[r2SCAN+rVV10] C9H11Br2NO5 (#2): N 2p electron count per atom (filled states) = 1.9, nitrogen 2p band centre (filled states only, valence band top at zero) = -7.55 eV, Br 4p electron count per atom (filled states) = 5.0, bromine 4p band centre (filled states only, valence band top at zero) = -1.39 eV
[DFT (r2SCAN)] LiN2HO6 (C2/c): E_hull = 56 meV/atom, cohesive energy per atom = 3.74 eV/atom, crystallographic density Dx = 2.01 g/cm3
[DFT (r2SCAN)] NaOsO3 (#146): E_hull = 93 meV/atom, cohesive energy per atom = 4.90 eV/atom, crystallographic density Dx = 5.09 g/cm3, spin-orbit-corrected formation energy per atom = -1.350 eV/atom
[DFT (r2SCAN)] Zr4Ti3 (#176): PDOS(EF) of zirconium 4d orbitals per eV per atom of Zr = 0.70, PDOS(EF) of titanium 3d orbitals per eV per atom of Ti = 1.16